Computed values

Task: estimate the HSE12 result for the (110) surface of AgCu3 (space group P4/mmm) (5.7 Å film) (remark: doubtful: it includes the strain energy of another functional's geometry).
Answer: surface formation energy 1.17 J/m²

Task: estimate the r2SCAN+rVV10+SOC result for the (1 0 0) surface of AuRuTa (space group I4mm) (film thickness 13.2 Å).
Answer: surface formation energy 3.07 J/m²

Q: What does r2SCAN+SOC give for the (1 1 0) surface of Ga₂Cu₄LaCa₂ (space group C2/m) (film thickness 7.8 Å) (remark: doubtful: it includes the strain energy of another functional's geometry)?
A: The surface formation energy is 1.10 J/m².

Q: What does HSEsol give for the (100) surface of InMnF3 (space group Ama2) (4.1 Å film) (remark: not the ground state; doubtful: it includes the strain energy of another functional's geometry)?
A: The surface formation energy is 0.19 J/m².